gas-phase dissociation Mo(EtCp)(CO)2⁺ (rearranged) → Mo(CO)2 + EtCp⁺ by ωB97M-V//ωB97X-D3(BJ) (remark: not checked against measurements; a ground state's spin is unsure) => 0 K dissociation energy 5.85 eV
in-layer Ni interstitial defect in free-standing ML 2H-MoSe2 by dielectric-dependent range-separated hybrid r2SCAN (remark: the same atoms are lower as another defect; such values missed their lab check) => (0/-1) defect level above the top of the valence band 2.11 eV, (0/-1) defect level below the bottom of the conduction band 0.33 eV, ε(0/-1) vs. vacuum -3.88 eV
bare Mo(110), C atom (bonded to 3 H and Al; one of 2 alike) of intact adsorbed AlMe2Cl, coverage 0.89 per nm² by PBEsol ΔSCF on r2SCAN+rVV10 geometries (remark: not checked against measurements; at best metastable, as a reacted form is lower) => C 1s binding energy shift relative to C bonded to 3 H and Al in gas-phase AlMe2Cl, with the work function of the adsorbate-free surface added -1.71 eV
SiCl4/a-InGaZnO4 with 6.9 surface OH groups per nm², molecular adsorption, coverage 0.86 nm⁻² by rev-vdW-DF2//r2SCAN+rVV10 (remark: not checked against measurements; one small patch, and a learned potential made the glass; the surface is metastable, as it has a lower form; at best metastable, as a reacted form is lower in r2SCAN+rVV10) => energy of adsorption, negative when adsorption is favorable -0.86 eV
low quartz (silica), substitutional Pt on the Si site, charge +1, spin 1/2, about C2 symmetry, nucleus: Pt with 4 O at 1.83 to 1.89 Å, part of the defect and with the most spin by r2SCAN on HSE06 geometries (remark: transition-metal guests' couplings missed their lab check; the ground state is unsure; the orbital term is left out, and may be large; in a test radical the isotropic part was over 25% off the all-electron value) => ¹⁹⁵Pt dipolar hyperfine constant A_dip (A_∥ = A_iso + 2A_dip) -58.7 MHz
hydroxylated m-ZrO2(-111) slab carrying 4.5 bridging OH per nm², MoCl5 adsorbed on a full inhibitor layer of acetic acid (bound by AcOH + OH* → C2H3O2* + H2O; 4.5 per nm²), lateral cell area 1.33 nm², under 10 Pa of gas by transition-state theory on optB88-vdW//r2SCAN+rVV10 (remark: not checked against measurements; with estimated vibrations) => log10(equilibrium coverage) of the molecularly adsorbed species at 400 °C, as a fraction of sites and with reactions neglected -7.1
amorphous In-Ga-Zn oxide (In:Ga:Zn = 4:1:1), O atom (bonded to 2 In and 1 Ga at 1.89 to 2.12 Å), defect-free, quenched sample 2 by DFT-r2SCAN (remark: such values missed their lab check; a learned potential made the glass) => nuclear quadrupole coupling constant C_Q of ¹⁷O 5.26 MHz, EFG tensor asymmetry 0.08
the aqueous cleavage of the Si-O bond of Si(OSiH3)2(SiH3)-OSiH3 (a cluster model of silicon's native oxide) by water, 3 further explicit waters, in pure water, associative path by r2SCAN-D4/SMD//B3LYP-D4 (remark: this method missed its lab check; in ωB97M-V/SMD it lies below a neighboring minimum, so is no barrier from that side) => relative Gibbs energy of TS2 (Si-O cleavage and H transfer, 25 °C, separated reactants = 0) 63.8 kJ/mol
perovskite-structured SrTiO3, (110) film, +2% epitaxial strain, Cc phase by DFT-PBEsol (remark: not checked against measurements) => minimum Γ-point optical phonon wavenumber (20-atom cell, without LO/TO splitting) 32 cm-1, Gamma-point frequency of the top optical branch (20-atom cell, nonanalytic term omitted) 801 cm-1
GaN(10-10), with one NH2 on each top Ga and one H on each top N, reaction N-GaMe2* + H → N-GaMe(CH2)* + H2 (hydrogen abstraction by a radical; following N-H* + GaMe3 → N-GaMe2* + CH4; the grafted Ga is bonded to one N and one NH2 of the surface), 0.99 nm² cell by r2SCAN+rVV10 (remark: not checked against measurements) => E_ads before reaction (negative = bound) -0.19 eV, overall reaction energy, from separated reactants to separated products -0.26 eV, reaction energy at the most stable site found, from separated reactants to separated products -0.31 eV, pre-desorption reaction energy, from separated reactants to adsorbed products -0.32 eV, E_des of the gaseous product 0.06 eV
FeSi-type ruthenium monosilicide [P213, no. 198], H interstitial by DD-RSH-CAM (remark: this method missed its lab check) => q_max (stable charge states) 1 e, lowest stable net charge 0.00 e
amorphous GaZnO_x (Ga/Zn = 1/1), Zn atom (bonded to 3 O; 3.97 Å from the defect) at an O vacancy (charge +2; the missing O was bonded to 1 Ga and 3 Zn; nearest metals Ga at 2.5 Å, Zn at 2.6 Å, Zn at 2.7 Å, Zn at 2.8 Å and Ga at 3.6 Å) by LAK on r2SCAN geometries (remark: such values missed their lab check; a learned potential made the glass; includes a lasting rearrangement of the glass) => ⁶⁷Zn NQCC (C_Q) 54.8 MHz
bare Ru(0001), reaction [C4H11O3P]* + Ru(tmm)(CO)3 → [C4H11O3P]Ru(tmm)(CO)2* + CO (Ru(tmm)(CO)3 = tricarbonyl(trimethylenemethane)ruthenium) at a full inhibitor layer of butylphosphonic acid (bound by BuPO3H2 → PC4H10O3* + ½ H2; 5.7 per nm²), 1.57 nm² cell by optB88-vdW//r2SCAN+rVV10 (remark: not checked against measurements; from a constrained structure, not a true saddle; the reference layer relaxed to a lower form) => energy of the transition state with respect to the separated reactants 6.08 eV, activation energy from the adsorbed state 6.60 eV
hydrogenated amorphous silicon carbide (SiC:H) with 42% H (modelled as Si40C44H60), reaction Si-CH3 + H2 → Si-H + CH4 of one molecule with one Si-CH3 bond, at one 1.88 Å bond picked for a low transition state and for a low product, with the attacked Si bonded to 2 C and 2 Si, and the leaving C to 3 H and 1 Si at angles of 108°, 109° and 114° to the bond by rev-vdW-DF2 on r2SCAN+rVV10 geometries (remark: the same calculation in r2SCAN+rVV10 missed its lab check on reaction energies; the glass is a bond-switching model) => ΔE_rxn (vs. free molecule + empty glass, by-product removed to the gas phase, negative = favourable) -0.51 eV
Cl adatom on clean NiO(100), coverage of 0.73 × 10¹⁴ cm⁻² by r2SCAN+rVV10 (remark: not checked against measurements; no Hubbard U) => energy of adsorption, negative when adsorption is favorable -2.33 eV, adsorption energy E_ads, with ½ E(Cl2) as the adsorbate reference -1.02 eV
t-ZrO2:Al (P42/nmc) with 18.8% Al on the cation sublattice and 4.69% charge-compensating V_O on the O sublattice, relaxed lattice parameters and positions (zero stress), one Zr26Al6O61 SQS, no configurational averaging by r2SCAN+rVV10 (remark: not checked against measurements; the tetragonal cell is distorted, and is tetragonal only on average) => computed energy gap (counting any defect levels) 4.06 eV